DFT (PBEsol) predicts that tetragonal Ni2CaGe2 [I4/mmm] has a density of states within about 0.2 eV of the Fermi level of 0.613 states/eV per atom, a Drude plasma energy (mean over directions) of 5.312 eV, a Drude plasma energy (in the basal plane) of 5.305 eV, a Drude plasma energy (along c) of 5.327 eV, a resistivity times mean free path, ρλ (mean over directions) of 9.553 10⁻¹⁶ Ω m² and a resistivity times mean free path, ρλ (in the basal plane) of 8.935 10⁻¹⁶ Ω m².
DFT (PBEsol) predicts that tetragonal WSi2 [I4/mmm] has a density of states within about 0.2 eV of the Fermi level of 0.085 states/eV per atom.
r2SCAN meta-GGA predicts that orthorhombic NbWO4 [Cmmm] (at the lattice parameters of WTiO4) has a density of states within about 0.2 eV of the Fermi level of 0.490 states/eV per atom.
r2SCAN meta-GGA gives tetragonal WGe2 (tungsten digermanide) [I4/mmm] a density of states within about 0.2 eV of the Fermi level of 0.203 states/eV per atom and a mean Fermi velocity of 4.673 10⁵ m/s.
DFT (PBE) predicts that monoclinic Si2GeC [Cm] (at 16 GPa) has a density of states within about 0.2 eV of the Fermi level of 0.176 states/eV per atom.
AM05 gives a sheet of TaHfSSe3 (+1.6% in-plane biaxial strain) a density of states within about 0.2 eV of the Fermi level of 0.354 states/eV per atom.
DFT (PBEsol) gives Pt2Mo-type Ni2V [Immm] (+2% axial strain in the [100] direction) a density of states within about 0.2 eV of the Fermi level of 0.884 states/eV per atom, a mean Fermi velocity of 3.284 10⁵ m/s, an energy relative to the unstrained cell of 2.622 meV/atom and a uniaxial stress, positive in tension of 3.371 GPa.
PBE+SOC gives Ga2NSb [R3m] a density of states within about 0.2 eV of the Fermi level of 0.313 states/eV per atom and a mean Fermi velocity of 5.039 10⁵ m/s.
r2SCAN meta-GGA gives monoclinic AlGa3N2As2 [Cm] (at the lattice parameters of Ga3AlN2P2) a density of states within about 0.2 eV of the Fermi level of 0.020 states/eV per atom.
DFT (PBEsol) gives cubic Pb3Ca [Pm-3m] (remark: doubtful) a density of states within about 0.2 eV of the Fermi level of 0.370 states/eV per atom and a mean Fermi velocity of 5.453 10⁵ m/s.
r²SCAN+SOC gives MoSi2-type CuHf2 [I4/mmm] (+1.6% isotropic strain within the (001) plane) a density of states within about 0.2 eV of the Fermi level of 0.494 states/eV per atom and a mean Fermi velocity of 3.650 10⁵ m/s.
DFT-LDA gives hexagonal CoSi2 (cobalt disilicide) [P6/mmm] a density of states within about 0.2 eV of the Fermi level of 0.992 states/eV per atom, a mean Fermi velocity of 3.614 10⁵ m/s and a largest spin moment on one atom of 0.004 μB.